Computed values

In2SnGeO7 (space group Cm) was studied in PBEsol+D3(BJ) (remark: doubtful: it includes the strain energy of another functional's geometry), where its enthalpy of mixing ΔH_mix from the C2/m end members In₂Ge₂O₇ and In₂Sn₂O₇ equals -7.007 meV per atom.